formula & space group & system & method & remark & result \\
\hline
β-CoGa & - & -1.5% (001) biaxial strain & r2SCAN & doubtful: differences from other cells or methods may come from unequal k-meshes, smearings or other settings & lowest optical phonon frequency at Γ (imaginary shown as negative) 244.7 cm-1 \\
MoReS$_{4}$ & - & isolated sheet, +1% in-plane biaxial strain & PET-OMAD-S (machine-learned potential) & - & energy difference ΔE with respect to the unstrained lattice 2.138 meV atom⁻¹; mean in-plane stress (σ$_{xx}$ + σ$_{yy}$)/2 (negative in compression) 1.207 N/m \\
KScPBr & No. 160 & - & MACE-MPA-0 (machine-learned potential) & - & cell volume per atom 27.5 Å³/atom \\
WMo$_{2}$C$_{3}$ & No. 187 & uniaxial [1$\bar{1}$00] strain of -2% & r2SCAN & - & DOS within ~0.2 eV of E$_{F}$ 0.179 states/eV per atom; energy difference ΔE with respect to the unstrained lattice 7.960 meV atom⁻¹; σ (uniaxial, tension positive) -12.34 GPa \\